PBEsol on r2SCAN+rVV10 geometries predicts that a free-standing (100) film of 8 cation layers cut from tetragonal (P42/nmc) HfO2 (indexed on a 3.6 × 3.6 × 5.2 Å cell, with 3 × (O replaced by 2 F) on each face per 37 Å² cell) (remark: not checked against measurements) has an energy of the parent bulk crystal relative to the bulk monoclinic (P21/c) phase of 134.8 meV per cation.
LDA on r2SCAN+rVV10 geometries predicts that a freestanding ZrO$_{2}$ membrane with (010) faces and 5 cation layers, derived from the polar oIII polymorph (Pca2_1) (bulk P ∥ c, clean slab) (remark: not checked against measurements) has an energy of the parent bulk crystal relative to the bulk monoclinic (P21/c) phase of 40.1 meV per cation.